DFT results

a Ga vacancy near the interface of SiO2 on the polar faces of Al0.25Ga0.75N, 3.2 Å into the Al0.25Ga0.75N from interface 1, the metal face, (0001), of Al0.25Ga0.75N against SiO2, at a site bonded to 4 N / TASK (remark: one site in one model; the same calculation in HSE06 missed its lab check) / thermodynamic charge transition level ε(0/-1) referenced to the Al0.25Ga0.75N valence band maximum 1.02 eV / thermodynamic charge transition level ε(-1/-2) referenced to the Al0.25Ga0.75N valence band maximum 1.58 eV
interstitial H near Si3N4 on polar Al0.25Ga0.75N faces, 2.0 Å into the amorphous Si3N4 from interface 2, the N face, (000-1), of Al0.25Ga0.75N against Si3N4, bonded to 1 N at charge +1, bonded to 1 N at charge -1 / HSE (remark: one site in one model; a metastable level; includes a wider rearrangement of the stack; the defect moves or rebonds away from this site; the H stays a proton, with its electrons on the stack's own atoms; not converged with the cell's size; this method missed its lab check) / thermodynamic charge transition level ε(0/-1) referenced to the Al0.25Ga0.75N valence band maximum 1.34 eV / thermodynamic transition level (0/-1), energy below the conduction band edge of Al0.25Ga0.75N 2.38 eV / trap energy ET − EV for the 0/-1 transition, with respect to the a-Si3N4 valence band 0.77 eV / E_CBM(a-Si3N4) − ε(0/-1) 3.68 eV